First-principles data

We ran HSE06+D3 on PdN2F14 (space group I4/m) (+3% biaxial strain parallel to (001)) and found that its theoretical band gap is 4.73 eV.
We ran PBEsol+DMFT on CoNiCu3 (space group Imm2) (at 5 GPa) and found that its theoretical band gap is 0.00 eV.
We ran vdW-DF2 on Cu2ZnSiS3Te (space group Cm) (Cm order with 50% unlike pairs) and found that its theoretical band gap is 1.03 eV.
We ran GW (G0W0 from PBEsol) on ordered ZnSi0.25Ge0.75O3 (space group Cm) (+2% biaxial strain parallel to (010)) and found that its theoretical band gap is 5.22 eV.
We ran OFR2 on MoSi4C5 (space group R3m) (+1% biaxial strain parallel to (0001)) and found that its theoretical band gap is 0.00 eV.
When Y2ZnIn (space group P4/mmm) is calculated with HSE12, the theoretical band gap is 0.00 eV.
We ran DFT-LDA on ordered Ge0.125Si0.875 (space group Cm) (+0.8% biaxial strain parallel to (010)) and found that its theoretical band gap is 0.41 eV.
We ran HSE on FeC6Ge2N6 (space group P-3) (cell parameters taken from FeC6Sn2N6) and found that its theoretical band gap is 5.11 eV.
We ran DD-PBE0 on NaAg2GaCl6 (space group R3) and found that its theoretical band gap is 4.19 eV.
We ran GGA-PBEsol on Ti5Ir4Al (space group P4/mmm) and found that its theoretical band gap is 0.00 eV.
We ran GGA-PBEsol on Au2InBi3 (space group Amm2) and found that its theoretical band gap is 0.00 eV.
We ran DSH on SrMgZnF6 (space group P312) (+1% biaxial strain parallel to (0001)) and found that its theoretical band gap is 11.85 eV.
We ran HSE06+D3(BJ) on C3H5N3O8 (space group Cmc21) and found that its theoretical band gap is 5.76 eV.
We ran HSEsol on V3Co2 (space group C2/c) (cell parameters taken from Mn3Co2) and found that its theoretical band gap is 0.00 eV.
Experimentally, unstrained SnO2 (P42/mnm) has a band gap of 3.5 eV (approximate). We ran WC on cassiterite (tin dioxide) (-3% biaxial strain parallel to (100)) and found that its theoretical band gap is 0.96 eV.
We ran HISS on Ti2N2S (space group Cmc21) (+2% uniaxial strain along [001]) and found that its theoretical band gap is 2.49 eV.